First-principles data

When a (10-11) slab of Ca3Mg2Cu2Sb4 (calcium magnesium copper antimonide) (No. 164) (outermost layer Cu, subsurface Sb, Ca, Mg and Sb, from the bulk band edges) is calculated with hybrid DFT (HSE06), the EA is 2.95 eV.
When a defect pair of In at a substitutional site and Li at an interstitial site in Si is calculated with hybrid DFT (HSE06), the M_tot (q = 0) is 0 Bohr magnetons.